Calculated properties

crystal	system	functional	remark	harmonic wavenumber [cm-1]
α-cristobalite SiO2(101) with 4.9 single silanols per nm²	band of the O-H stretch of hydrogen-bonded OH bonded to Hf and Si (one mode per cell) at the reacting site after the step O-SiMe3* + HfCl4 → O-HfCl3* + SiMe3Cl (earlier: SiMe3(NMe2) binds at O-H and loses NMe2 as HNMe2), 1.6 nm² cell	rev-vdW-DF2	such values missed their lab check in r2SCAN+rVV10; the product may have lower forms	3391